DFT results

According to ωB97M(2) with measured sublimation enthalpies, the overall ALD reaction Mo(C6H6)2(g) + 6 CH3CH2OH(g) → Mo(s) + 6 CH3CHO(g) + 6 C2H4(g) (remark: the same calculation in ωB97M-V missed its lab check) has a ΔH_rxn(298 K) of 4.75 eV.
According to PBE0-D3(BJ), gaseous [Ge(OMe)2]2 has a permanent dipole moment of 0.02 D, a HOMO level of -6.72 eV, a theoretical H-L gap of 5.63 eV, a vibrational zero-point energy of 442.7 kJ/mol, a standard absolute molar entropy, 298 K of 535 J/(mol K) and a harmonic frequency of the mode with the highest IR intensity of 1084 cm^-1.
At the r²SCAN+rVV10//rev-vdW-DF2 level, AlCl2 adsorbed on the Al-terminated Al3Ti(110) surface (remark: the same calculation in rev-vdW-DF2 missed its lab check) shows a formation energy, ΔE_form, using solid Al, HCl gas and H2 gas as references of -3.56 eV.
According to ωB97M-V/SMD//B3LYP-D4, the first intermediate in the aqueous cleavage of the Si-O bond of SiF3-OAs(OH)2 (a cluster model of arsenic-doped oxide) by acid hydrolysis with H3O⁺ (3 further explicit waters, etchant at 1 mol/L, associative path; at this point: adduct) has a Si(central)–O(leaving) Wiberg index of 0.72, an IAO partial charge of the central Si of 2.03 e and an intrinsic atomic orbital (IAO) charge of the departing oxygen of -0.96 e.
According to harmonic transition-state theory on RPBE//rev-vdW-DF2, splitting of chemisorbed C2H5 into adsorbed CH3CH and a hydrogen adatom on Al-terminated Al3Ta(110) has a log10 of the forward rate constant in s⁻¹ at 200 °C of -6.4, a log10 of the forward rate constant in s⁻¹ at 300 °C of -3.2, a log10 of the forward rate constant in s⁻¹ at 400 °C of -0.9 and a log₁₀(k_−1/s⁻¹), reverse step, per site with θ = 1 for each reacting adsorbate, T = 300 °C of 3.0.
According to LAK + a wind-force scattering model, the exchange of a solute Ag atom with a neighboring Ir vacancy in iridium (Fm-3m, No. 225) (jump distance 2.72 Å, fractional displacement (0, 0.5, 0.5)) (remark: the same calculation in r2SCAN missed its lab check; the calculated sign isn't robust; its sign is often wrong in transition metals) has an electron-wind parameter K = ρZ_wind for I ∥ jump vector, counted negative when the wind drives the atom along the electron flow of -1 micro-ohm cm.
At the hybrid DFT (HSE06) level, wurtzite AlN doped with 33.3% Nd on the cation sites (zero stress, single Al32Nd16N48 SQS, monodomain state) (remark: the same calculation in r2SCAN+rVV10 missed its lab check) shows a piezoelectric coefficient d33 of 12.5 pm/V, a piezoelectric coefficient d31 of -6.6 pm/V, a piezoelectric coefficient d15 of -10.8 pm/V and a d33,f (clamped film, along c) of 6.41 pm/V.
At the r²SCAN+rVV10 level, a freestanding (010)-oriented antipolar Pbca HfO2 thin film with a thickness of 6 cation layers (orientation given for a 10.0 × 5.2 × 5.0 Å bulk cell, each surface carrying 5 adsorbed H2O per 50 Å²) (remark: not checked against measurements) shows an interlayer spacing between cation layers 1 and 2 (numbered from the surface, averaged over both faces) of 2.622 Å, an interlayer spacing between cation layers 2 and 3 (numbered from the surface, averaged over both faces) of 2.609 Å and an interlayer spacing between cation layers 3 and 4 (numbered from the surface, averaged over both faces) of 2.609 Å.
At the DFT (r2SCAN) level, a Ga dangling bond (backed by three As) with added OH near the interface of Al2O3 on In0.5Ga0.5As(110) (0.8 Å into the In0.5Ga0.5As from interface 2, lower (110) face of In0.5Ga0.5As against Al2O3) (remark: one site in one model; the site was built around H, so may be tight; a lower structure may be missing; the passivant also bonds to other atoms; includes a wider rearrangement of the stack; not checked against measurements) shows an energy released on binding a free OH radical (positive if bound), charge 0 throughout of 5.39 eV, a binding energy (positive if bound) relative to a free OH radical (Fermi level at the VBM of In0.5Ga0.5As) of 4.48 eV, a binding energy (positive if bound) relative to a free OH radical (Fermi level at mid-gap of In0.5Ga0.5As) of 4.57 eV and a binding energy (positive if bound) relative to a free OH radical (Fermi level at the CBM of In0.5Ga0.5As) of 4.67 eV.
At the r²SCAN+rVV10 level, a surface Si atom (bonded to 3 Si, and to F of the adsorbate; level with the adsorbate-free surface's top heavy atom; one of 2 alike) beside reacted ClF3 (split into ClF (with no bond to the surface) and 2 × F (on Si)) on fully H-covered Si(111) (one terminal H per top Si) (surface coverage 0.87 nm⁻²) (remark: other products may be lower) shows a d_min(Si–Si) of 2.34 Å, a length of the longest silicon–silicon bond of 2.35 Å and a bond length between surface Si and adsorbate F of 1.61 Å.
At the scalar-relativistic PBE0 level, an isolated Li⁰–Mo⁰ atom pair (energy: CM frame, scattering: classical, potential: repulsive part, state: lowest found) (remark: not checked against measurements) shows a σMT(E = 100 eV) of 1.97 Å², a σMT(E = 300 eV) of 1.02 Å², a σMT(E = 1000 eV) of 0.441 Å² and a σMT(E = 3000 eV) of 0.167 Å².
At the r²SCAN+rVV10 level, Al(111)-supported Cu5 cluster (minimum-energy configuration found, non-reacted with the surface) (remark: this method missed its lab check) shows a per-atom dissociation energy of the supported cluster into isolated adatoms of 0.54 eV, an adatom detachment energy (one atom, final state an isolated adatom) of 0.76 eV, a formation energy per atom with respect to bulk metal of 0.51 eV, a binding energy per atom relative to free atoms (positive = bound) of 3.62 eV and a ΔE of fission into supported clusters of size 3 and 2 of 0.94 eV.
At the r²SCAN + T-matrix and Boltzmann transport level, the Y(Ge) defect in rutile germania (charge state -1, free-carrier scattering neglected, defect concentration 1 × 10²⁰ cm⁻³, directionally averaged) (remark: this method missed its lab check on dopants that give free carriers; the defect's scattering is probably a little low; rough, as an atom is too loosely held to be harmonic) shows a phonon thermal conductivity at 300 K with defect-induced force-constant changes but no mass difference of 40.3 W/m·K.
At the HSE06 on r²SCAN geometries level, a Zn atom (bonded to 4 O; 3.97 Å from the defect) at interstitial H (charge +1; as a hydroxyl; nearest metals Zn at 2.4 Å, Zn at 2.4 Å, In at 2.7 Å, In at 2.8 Å and In at 2.8 Å) in amorphous indium gallium zinc oxide with an atomic ratio of In:Ga:Zn = 2:1:3 (remark: such values missed their lab check; a learned potential made the glass) shows a nuclear quadrupole coupling constant C_Q of ⁶⁷Zn of -12.6 MHz.
According to r²SCAN+rVV10, a rearranged form of amorphous Al2O3 with OH (1.11 nm² cell) (remark: one patch of a glass that a learned potential made) has a highest occupied state of the slab's upper half relative to the vacuum level of -5.89 eV and a conduction band edge of the slab's upper half on the absolute (vacuum) scale of -1.68 eV.
At the HSE06 on r²SCAN geometries level, 3C-SiC (space group F-43m) doped with 1.5×10²¹ cm⁻³ Ga occupying 3.12% of the C sites (periodic neutral impurities, r2SCAN lattice of the undoped host, spin-orbit coupling neglected) (remark: not checked against measurements; the valence band edge is ill-defined) shows a theoretical mean energy of the second-lowest minority-spin Ga p level in the gap (above the valence band edge) of 1.43 eV, a theoretical bottom of the second-lowest minority-spin Ga p level in the gap (above the valence band edge) of 1.43 eV, a theoretical top of the second-lowest minority-spin Ga p level in the gap (above the valence band edge) of 1.43 eV, a filling of the second-lowest minority-spin Ga p level in the gap of 50 % and a share on Ga of the second-lowest minority-spin Ga p level in the gap of 30 %.
At the rev-vdW-DF2//r²SCAN+rVV10 level, the removal of one surface atom as NF3(g) on F-adsorbed TiN(100) (θ = 22.4 F/nm², initially adsorbate-free surface) (surface area of 0.71 nm² per cell) (remark: not checked against measurements; a rebuilt layer, which a real surface needn't reach; an upper bound; the slab may be too thin) shows a lowest removal energy found among the sites, with any ligands supplied by the surface of 11.74 eV.
According to detailed balance with unit sticking on optB88-vdW//rev-vdW-DF2, SiClF3 adsorbed on Si-terminated CoSi2(111) (remark: the same calculation in rev-vdW-DF2 missed its lab check on binding energies) has a log10 k_des (s⁻¹) at 200 °C of 12.6, a log10 k_des (s⁻¹) at 300 °C of 13.0 and a log10 k_des (s⁻¹) at 400 °C of 13.3.
At the ωB97M-V//ωB97X-D3(BJ) level, gaseous LaCl2(AsH3) (name: (arsine)dichlorolanthanum) (remark: not checked against measurements; a ground state's spin is unsure) shows an adiabatic electron affinity EA_ad of 0.96 eV.
At the hybrid DFT (HSE06) level, defect complex of an oxygen vacancy and an added nitrogen atom near the a-SiO2/a-InGaZnO4 heterointerface (z = 1.3 Å into amorphous InGaZnO4, with z = 0 at interface 1) (remark: one site in one model) shows a net spin magnetic moment in charge state 0 of 1 μB, a nearest-neighbour distance of the N atom (N–Ga), q = 0 of 1.905 Å, an IAO charge of the N atom, charge state 0 of -0.67 e and a highest Hirshfeld atomic spin density, on N, q = 0 of 0.82 μB.
According to DFT (r2SCAN), a Ga atom (bonded to 5 O; 3.42 Å from the defect) at an O vacancy holding two H (charge +2; as one H on metal and a hydroxyl; the missing O was bonded to 3 Ga; nearest metals Ga at 2.0 Å, Ga at 2.2 Å, Ga at 2.6 Å, Ga at 3.2 Å and Ga at 3.4 Å) in amorphous In-Ga mixed oxide with a molar In-to-Ga ratio of 1:5 (remark: such values missed their lab check; a learned potential made the glass) has a ⁷¹Ga quadrupole coupling constant (C_Q) of 10.7 MHz and an asymmetry ηQ of the quadrupole coupling tensor of 0.39.
At the ωB97M-V/SMD//B3LYP-D4 with no outer waters and a literature proton hydration energy level, the dissociation equilibrium [Pb(NH3)(H2O)5]²⁺ ⇄ H⁺ + [Pb(NH3)(OH)(H2O)2]⁺ + 2 H2O in aqueous medium (remark: this method missed its lab check; the method's mean absolute error on like measurements is 4.1 log units) shows a pKa (25 °C) of 3.7 and a standard free energy of reaction (ΔG°_r, 25 °C) of 21.4 kJ/mol.
At the LAK on r²SCAN geometries level, a Zn atom (bonded to 4 O; to 5 O without the defect; 3.09 Å from the defect) at interstitial H (charge +1; as a hydroxyl; nearest metals Zn at 2.4 Å, Zn at 2.4 Å, Zn at 2.6 Å, Zn at 2.8 Å and Zn at 2.8 Å) in amorphous Ga-Zn mixed oxide with a molar Ga-to-Zn ratio of 1:5 (remark: such values missed their lab check; a learned potential made the glass; includes a lasting rearrangement of the glass; the sign means little, as η is near 1) shows a nuclear quadrupole coupling constant C_Q of ⁶⁷Zn of -21.0 MHz.
According to DFT (r2SCAN), an O vacancy with added H near the interface of amorphous HfO2 on amorphous In3GaZn2O8 (6.4 Å into the amorphous In3GaZn2O8 from interface 1) (remark: one site in one model; a lower structure may be missing; the passivant doesn't stay bonded at the defect; a nearby site is lower; a lower state of another sort isn't counted; not checked against measurements) has a DFT reaction energy of passivation against H2 molecules, EF at mid-gap in amorphous In3GaZn2O8 (negative values exothermic) of -1.04 eV.